With BEEF-vdW, we obtain for a (100)-oriented film of V6Mo (roughly 9 Å in thickness, a {332} face of the cubic parent, outermost vanadium substituted with niobium) a work function φ of 3.84 eV.
Calculations on a (100) film of YNiSiN (about 7 Å thick (on the ordered crystal's own axes)) with HSE06 yield a work function φ of 3.45 eV.
With LDA, we obtain for the (11-20) surface of hexagonal Mg4IrPdIn2 (space group P-6m2, #187) (4.6-Å-thick slab) a work function φ of 3.57 eV.
With HSEsol, we obtain for a sheet of Hf2TaSe6 (space group R-3) (2 layers) a work function φ of 5.01 eV.